Simulation summary

r2SCAN meta-GGA predicts that La3Ga in Cmcm has a heat of formation of -0.34 eV/atom.
r2SCAN meta-GGA predicts that Re4Tc in P6_3/mmc has a heat of formation of 0.04 eV/atom.
r2SCAN+rVV10 predicts that KNa2H3 in C2/m has a heat of formation of -0.27 eV/atom.
r2SCAN meta-GGA predicts that SrBC3N3 in R-3c has a heat of formation of -0.29 eV/atom.
r2SCAN meta-GGA gives Li3Pb4 in P4/mmm a heat of formation of -0.24 eV/atom.
r2SCAN+rVV10 predicts that LiCuTe in P4/nmm has a heat of formation of -0.58 eV/atom.
r2SCAN meta-GGA gives BeSnF4 in P2_1 a heat of formation of -2.95 eV/atom.
r2SCAN meta-GGA gives ZrTa2Tc2Os in Cmmm a heat of formation of -0.57 eV/atom.
r2SCAN+rVV10 gives Bi2O2ICl in P4mm a heat of formation of -1.29 eV/atom.
r2SCAN meta-GGA predicts that Ni4Be3Ge in P4/mmm has a heat of formation of -0.31 eV/atom.
r2SCAN meta-GGA predicts that RbBF4 in P2_13 (ISPIN = 1) has a heat of formation of -3.22 eV/atom. Experiment gives RbBF4 (Pnma) a formation enthalpy of -1880 kJ/mol, or -3.247 eV/atom.
r2SCAN+rVV10 predicts that Pb4Bi in R-3m has a heat of formation of 0.04 eV/atom.
r2SCAN+rVV10 gives Tl18VO4(PO4)5 in P3 a heat of formation of -1.70 eV/atom.
r2SCAN meta-GGA predicts that Sr4OI3Br3 in P6_3mc has a heat of formation of -2.35 eV/atom.
vdW-DF3-opt2 predicts that Ta2NbSe2 in I4/mmm has a heat of formation of -0.54 eV/atom.
r2SCAN+rVV10 gives CeCl2F6 in C2 a heat of formation of -2.36 eV/atom.